Within DFT-PBEsol, V$_{4}$Ru$_{3}$Co in P4/mmm is found to have an aggregate shear-wave velocity V$_{S}$ of 2.995 km s⁻¹ and a θ$_{D}$ from the mean sound velocity of 429.9 K.
La$_{4}$Ir$_{3}$RhAu$_{2}$ in Cm was studied in MACE-MPA-0 (machine-learned potential), where its aggregate shear-wave velocity V$_{S}$ equals 1.511 km s⁻¹ and its θ$_{D}$ from the mean sound velocity equals 176.3 K.
MgIn$_{2}$Ru$_{3}$Co$_{6}$C$_{3}$ in C2/m was studied in PET-OMat-S (machine-learned potential), where its aggregate shear-wave velocity V$_{S}$ equals 3.588 km s⁻¹ and its θ$_{D}$ from the mean sound velocity equals 518.6 K.
Within PET-OMAD-S (machine-learned potential), CsRb3Sr4Sb4 in I4mm is found to have an aggregate shear-wave velocity V$_{S}$ of 1.315 km s⁻¹ and a θ$_{D}$ from the mean sound velocity of 123.5 K.
MgBeCdSe$_{3}$ in Cc was studied in SevenNet-l3i5 (machine-learned potential), where its aggregate shear-wave velocity V$_{S}$ equals 2.161 km s⁻¹ and its θ$_{D}$ from the mean sound velocity equals 249.6 K.
Within hybrid DFT (HSE06), GdPd$_{2}$Ga$_{3}$ in P6/mmm is found to have an aggregate shear-wave velocity V$_{S}$ of 2.644 km s⁻¹ and a θ$_{D}$ from the mean sound velocity of 336.9 K.
Within MACE-MPA-0 (machine-learned potential), Ag4In4TeSe7 in P1 is found to have an aggregate shear-wave velocity V$_{S}$ of 1.390 km s⁻¹ and a θ$_{D}$ from the mean sound velocity of 150.0 K.
Within DFT-PBEsol, K4Li3AgSe4 in I-42m is found to have an aggregate shear-wave velocity V$_{S}$ of 2.148 km s⁻¹ and a θ$_{D}$ from the mean sound velocity of 245.7 K.
Within AM05, CaMgC$_{3}$ in Pmn2$_{1}$ is found to have an aggregate shear-wave velocity V$_{S}$ of 3.434 km s⁻¹ and a θ$_{D}$ from the mean sound velocity of 470.9 K.
Within MACE-MPA-0 (machine-learned potential), Al$_{8}$P$_{5}$BiAs$_{2}$ in Pm is found to have an aggregate shear-wave velocity V$_{S}$ of 3.272 km s⁻¹ and a θ$_{D}$ from the mean sound velocity of 386.4 K.
HgZn$_{2}$Se$_{3}$ in Cc was studied in DFT-PBEsol, where its aggregate shear-wave velocity V$_{S}$ equals 1.885 km s⁻¹ and its θ$_{D}$ from the mean sound velocity equals 217.4 K.
Fr3CsCuBr3 in Amm2 was studied in PET-MAD-S 1.6 (machine-learned potential), where its aggregate shear-wave velocity V$_{S}$ equals 0.825 km s⁻¹ and its θ$_{D}$ from the mean sound velocity equals 75.34 K.
Rb$_{6}$Tl$_{3}$AsP$_{2}$ in C2 was studied in MACE-MPA-0+D3(BJ) (machine-learned potential), where its aggregate shear-wave velocity V$_{S}$ equals 1.139 km s⁻¹ and its θ$_{D}$ from the mean sound velocity equals 114.8 K.
Within MACE-MPA-0 (machine-learned potential), AgAuHgO$_{4}$ in P$\bar{1}$ is found to have an aggregate shear-wave velocity V$_{S}$ of 1.705 km s⁻¹ and a θ$_{D}$ from the mean sound velocity of 237.8 K.
Within DFT-PBEsol, MgCd3SSe3 in Cm is found to have an aggregate shear-wave velocity V$_{S}$ of 1.762 km s⁻¹ and a θ$_{D}$ from the mean sound velocity of 197.7 K.
Within MACE-MPA-0+D3(BJ) (machine-learned potential), In3Ga3P2As4 in C222 is found to have an aggregate shear-wave velocity V$_{S}$ of 2.345 km s⁻¹ and a θ$_{D}$ from the mean sound velocity of 267.8 K.
Within SevenNet-l3i5 (machine-learned potential), BaSrPt$_{2}$Sn$_{6}$ in Amm2 is found to have an aggregate shear-wave velocity V$_{S}$ of 1.156 km s⁻¹ and a θ$_{D}$ from the mean sound velocity of 129.4 K.
Fe$_{12}$Ir$_{2}$AlSn in P2/m was studied in MACE-MPA-0 (machine-learned potential), where its aggregate shear-wave velocity V$_{S}$ equals 2.576 km s⁻¹ and its θ$_{D}$ from the mean sound velocity equals 366.9 K.
RuCo3Ni2Cu2 in P-1 was studied in SevenNet-l3i5 (machine-learned potential), where its aggregate shear-wave velocity V$_{S}$ equals 2.835 km s⁻¹ and its θ$_{D}$ from the mean sound velocity equals 420.3 K.
Within SevenNet-l3i5 (machine-learned potential), LiAl3Cu12 in Im-3m is found to have an aggregate shear-wave velocity V$_{S}$ of 2.169 km s⁻¹ and a θ$_{D}$ from the mean sound velocity of 315.2 K.
CrMo$_{2}$WPt$_{4}$Pd$_{4}$ in Pmm2 was studied in MACE-MPA-0 (machine-learned potential), where its aggregate shear-wave velocity V$_{S}$ equals 2.644 km s⁻¹ and its θ$_{D}$ from the mean sound velocity equals 354.7 K.
SrPb$_{5}$Te$_{6}$ in P$\bar{3}$1m was studied in SevenNet-l3i5 (machine-learned potential), where its aggregate shear-wave velocity V$_{S}$ equals 1.524 km s⁻¹ and its θ$_{D}$ from the mean sound velocity equals 153.3 K.
Within PET-MAD-S 1.6 (machine-learned potential), Sc2GaF9 in P-3m1 is found to have an aggregate shear-wave velocity V$_{S}$ of 3.945 km s⁻¹ and a θ$_{D}$ from the mean sound velocity of 528.4 K.
Mg$_{2}$Hg$_{2}$Se$_{3}$S in Pm was studied in DFT-PBEsol, where its aggregate shear-wave velocity V$_{S}$ equals 1.628 km s⁻¹ and its θ$_{D}$ from the mean sound velocity equals 183.0 K.
Zn$_{4}$P$_{2}$Sb$_{3}$As$_{3}$ in P1 was studied in PET-OMAD-S (machine-learned potential), where its aggregate shear-wave velocity V$_{S}$ equals 2.142 km s⁻¹ and its θ$_{D}$ from the mean sound velocity equals 247.6 K.
Within DFT-PBEsol, Na$_{4}$Ag$_{2}$I$_{5}$Cl in C2/m is found to have an aggregate shear-wave velocity V$_{S}$ of 1.354 km s⁻¹ and a θ$_{D}$ from the mean sound velocity of 146.1 K.
Cu$_{2}$CoRhAl$_{7}$ in C2 was studied in PET-OMat-S (machine-learned potential), where its aggregate shear-wave velocity V$_{S}$ equals 3.338 km s⁻¹ and its θ$_{D}$ from the mean sound velocity equals 458.5 K.
Within MACE-MPA-0 (machine-learned potential), PdRh$_{2}$PtAg$_{2}$ in C2/m is found to have an aggregate shear-wave velocity V$_{S}$ of 2.129 km s⁻¹ and a θ$_{D}$ from the mean sound velocity of 283.7 K.
Hf$_{3}$Zr$_{5}$C$_{4}$S$_{2}$O$_{2}$ in Pm was studied in SevenNet-l3i5 (machine-learned potential), where its aggregate shear-wave velocity V$_{S}$ equals 2.981 km s⁻¹ and its θ$_{D}$ from the mean sound velocity equals 411.9 K.
Within PET-OMat-S (machine-learned potential), Ta$_{7}$VCr$_{2}$Rh$_{2}$ in Cm is found to have an aggregate shear-wave velocity V$_{S}$ of 2.273 km s⁻¹ and a θ$_{D}$ from the mean sound velocity of 301.0 K.
Sc$_{5}$CoGa$_{4}$ in P4/mmm was studied in DFT-PBEsol, where its aggregate shear-wave velocity V$_{S}$ equals 2.789 km s⁻¹ and its θ$_{D}$ from the mean sound velocity equals 357.6 K.
Within DFT-PBEsol, Sc$_{8}$AlInSe$_{2}$S$_{4}$ in C2/m is found to have an aggregate shear-wave velocity V$_{S}$ of 3.240 km s⁻¹ and a θ$_{D}$ from the mean sound velocity of 403.1 K.